DFT results

With rev-vdW-DF2, we obtain for the elementary step Hf(NH)F3* → HfF3* + NH* on HfN(100) with mixed Hf/N termination a Hf-N distance in the transition state (breaking bond) of 3.56 Å, a magnitude of the transition state's imaginary frequency (rigid slab) of 215 cm-1, a net Bader charge on the adsorbate in the transition state of -1.48 e and a zero-point correction to the forward barrier of -0.04 eV.